{"compound": "SrRh2Bi2", "space_group": "P21/m", "method": "TM", "calculated bandgap [eV]": 0.00}
{"compound": "trigonal Sr3Al3Ge2NbO14", "space_group": "P321, No. 150", "method": "MS2", "calculated bandgap [eV]": 4.25}
{"compound": "Hf2RhZn", "space_group": "P4/mmm", "system": "(110) surface, 9.3 Å film", "method": "PBEsol", "calculated bandgap [eV]": 0.00}
{"compound": "triclinic Mg4As3P5", "space_group": "P1, No. 1", "method": "PBEsol", "calculated bandgap [eV]": 1.14}